Simulation summary

1. strontium lead oxide Sr4PbO5 (I4): HSE12 calculated max. energy gap near EF 4.073 eV, calculated energy separation between the highest filled and lowest empty states 4.073 eV
2. lanthanum indium selenide La5InSe4 (I4/m), (110) face, film 13.7 angstroms in thickness: r2SCAN+SOC work function 2.33 eV
3. MgSi2O5 (Cmcm): HSE12s conduction-band effective mass 0.46 m_e
4. nickel gallium antimonide Ni8Ga2Sb (C2/m), (001) face, film 16.4 angstroms in thickness: HSE06 calculated band gap Eg 0.00 eV
5. FeRh2Sn (I4/mmm): r2SCAN D(E) averaged from about 0.4 eV below to about 0.4 eV above EF 0.450 states/eV per atom, degree of spin polarisation around EF -39.85 %, largest local magnetic moment (spin contribution) 3.397 μ_B
6. Sr2N2I (C2/c): r2SCAN+D3(BJ) D(E) averaged from about 0.4 eV below to about 0.4 eV above EF 0.401 states/eV per atom
7. IrNi4 intermetallic, (100)-oriented slab, thickness ≈ 8 Å, indexed as {310} in the underlying cubic cell, Pt substituted for the outermost Ni: vdW-DF-cx work function 4.99 eV
8. ruthenium boride RuB (P-6m2), (11-20) face, film 7.1 angstroms in thickness: r2SCAN+SOC work function 4.27 eV
9. NbSn2Te2S2Se2 (Cm): OFR2 calculated band gap Eg 0.00 eV
10. TiCr2 intermetallic (Fd-3m), substitutional Li impurity at the Ti site, substituted fraction x = 1/8: r2SCAN+rVV10 (remark: doubtful: it includes the strain energy of another functional's geometry) substitution energy 3.20 eV
11. PtS2Cl2 (C2/m): SevenNet-l3i5+D3(BJ) (machine-learned potential) (remark: doubtful: it relaxed to a cell whose proportions differ from the given one's by over 8%) lowest optical phonon frequency at Γ (imaginary shown as negative) 82.18 1/cm
12. Sr5Mg (R32): PET-OMAD-S (machine-learned potential) V/N 46.0 Å³/atom
13. CdHg3Se2Te2 (R3m): HSE06 calculated band gap Eg 0.00 eV
14. InSb3Se6 (P21/m), (010) face, film 4.1 angstroms in thickness: r2SCAN (remark: doubtful: it includes the strain energy of another functional's geometry) γ_surf 0.13 J m⁻²
15. Rb2GeClIBr2 (Immm): vdW-DF2 hole effective mass (harmonic mean over directions) 0.215 m_e
16. Mn2IrRhCo2Al2 (P-4m2), substitutional In impurity at the Ir site, substituted fraction x = 1/4: PET-OMat-S (machine-learned potential) substitution energy 2.29 eV
17. RbBC4N4 (I41/a), In substituting for B, 1 in 4: r2SCAN unit cell dimension a 7.299 Å, unit-cell edge length c 14.64 Å, avg. dopant–NN distance (4 neighbors) 2.149 Å, relative change in volume per atom 5.207 %
18. PtSeTe (P3m1), neutral missing Te atom (site 1 of 5), 45 atoms per supercell, pure elements as reference: r2SCAN (remark: doubtful: it includes the strain energy of another functional's geometry) energy of formation 1.54 eV
19. lithium copper aluminum selenide LiCuAl2Se4 (I-42m): r2SCAN ΔHf -0.99 eV/atom
20. scandium hafnium tantalum oxide ScHfTaO6 (P42nm), neutral missing Ta atom, periodic cell with 36 atoms: optB88-vdW total spin moment per cell 5 μ_B, largest local magnetic moment (spin contribution) 1.072 μ_B
21. RhCu (I41/amd), (100) surface, 11.1 Å film: HSE12 (remark: doubtful: it includes the strain energy of another functional's geometry) γ_surf 1.93 J m⁻²
22. Pb4SnSSe4 (I4/m), (110) face, film 13.5 angstroms in thickness: HSE06 electron affinity (EA) 3.36 eV
23. Sc2ZrAl6 intermetallic (P6/mmm), substitutional Ti impurity at the Zr site, substituted fraction x = 1/6: PBEsol substitution energy 0.58 eV
24. Rh2AgGa2 intermetallic (P4/mbm): PET-MAD-S 1.6 (machine-learned potential) lowest optical phonon frequency at Γ (imaginary shown as negative) 30.05 1/cm
25. sodium indium chloride Na3InCl6 (R3), substitutional Mg impurity at the Na site (site 3 of 3), substituted fraction x = 1/9: PBEsol calculated max. energy gap near EF 2.314 eV, calculated energy separation between the highest filled and lowest empty states 0.164 eV
26. LaGaTeSe (Pm): r2SCAN mean nearest-neighbor distance dNN(Se) 2.732 Å
27. tantalum niobium germanide TaNb2Ge6 (C222): BEEF-vdW calculated band gap Eg 0.00 eV
28. RhPtCu4 intermetallic (P4/mmm), (110) face, film 5.7 angstroms in thickness: TM (remark: doubtful: it includes the strain energy of another functional's geometry) γ_surf 2.35 J m⁻²
29. scandium silver fluoride ScAgF4 (P21/c), (110) face, film 9.7 angstroms in thickness: HISS calculated band gap Eg 5.13 eV
30. radium hafnium oxide RaHfO3 (Pm-3m), neutral O interstitial, periodic cell with 35 atoms: rMS-RPBEl (remark: doubtful) calculated max. energy gap near EF 1.724 eV
31. HfSn2S4Se2 (C2/m), nanosheet, 2 ML: PET-OMat-S+D3(BJ) (machine-learned potential) cleaving energy 0.36 J m⁻²
32. radium cadmium arsenide RaCd2As2 (P-3m1): PET-MAD-S 1.6 (machine-learned potential) c44 7.86 GPa, ν_VRH 0.355, longitudinal acoustic velocity (polycrystalline average) 3.058 km/s, polycrystalline shear wave velocity 1.450 km/s, elastic-constant Debye temperature TD 157.8 K